Calculated properties

diffusion Monte Carlo on cohesion (with LDA's fixed nodes) gives α-PbO2-type magnesium difluoride a cohesive energy E_coh from diffusion quantum Monte Carlo of 5.01 eV/atom. In experiments on MgF2 (P42/mnm), the cohesive energy is 363.7 kcal/mol (298 K). r²SCAN+DMFT at 600 K with a fixed double counting predicts that the titanium chromium carbide Ti3CrC4 [I4/mmm, #139] (double counting: fixed, bands: r2scan, kelvin: 600) has a magnetic-ion contribution to the states at the poorer edge of the DMFT gap (0 if there is no gap or a wide band sets it) of 0.00 %. r²SCAN+rVV10 predicts that CdIn2SiAs4 [I-42m, #121] has a calculated bandgap of 0.66 eV. r²SCAN+rVV10 gives Cu2Fe2WS5 [P-1] a volume per atom of 17.4 Å³ per atom. r²SCAN, Reuss's bound at 300 K gives BCN [P2/m, #10] a r2SCAN Reuss-averaged bulk modulus at 300 K of 392.2 GPa. r²SCAN predicts that the scandium hafnium nitride Sc2HfN [R-3m, #166] (remark: the magnetic order is undecided) has a magnetization M of 0.00 μB/atom. HSE predicts that lithium aluminium oxide [Pmmn, #59] has a magnetization M of 0.00 μB/atom. r²SCAN gives GaGe14As(100) surface [F-43m, #216] a surface energy γ of 0.98 J m-2. r²SCAN predicts that the V-Pd compound VPd5 [Cmmm, #65] has an enthalpy of formation of -0.22 eV/atom. HSE gives the calcium technetium oxide Ca6TcO8 [Fm-3m, #225] a calculated bandgap of 3.42 eV. r²SCAN+U gives the manganese aluminum zirconium oxide MnAlZrO5 [P21/c, #14] a volume per atom of 9.9 Å³ per atom. r²SCAN+rVV10 gives B6S [R-3m, #166] a magnetization M of 0.00 μB/atom.